Computed values

Q: What does r2SCAN give for an In atom (bonded to 6 O; 2.84 Å from the defect) at an O vacancy holding two H (charge +2; as one H on metal and a hydroxyl; the missing O was bonded to 3 In; nearest metals In at 1.9 Å, In at 2.2 Å, In at 2.7 Å, In at 3.1 Å and In at 3.3 Å) in amorphous In-Zn oxide (In:Zn = 5:1) (remark: such values missed their lab check, which had only other elements; a learned potential made the glass)?
A: The C_Q(¹¹⁵In) is 204 MHz and the electric-field-gradient (EFG) asymmetry η is 0.87.